{"formula": "Y6Rh2Ga", "sg": "Immm", "xc": "r2SCAN", "number of electrons in occupied 4d states per Y atom": 2.0, "DOS-weighted average of E − E_F over occupied Y 4d states [eV]": -1.67, "number of electrons in occupied 4d states per Rh atom": 8.4, "DOS-weighted average of E − E_F over occupied Rh 4d states [eV]": -2.70, "number of electrons in occupied 4s states per Ga atom": 1.2, "DOS-weighted average of E − E_F over occupied Ga 4s states [eV]": -6.18}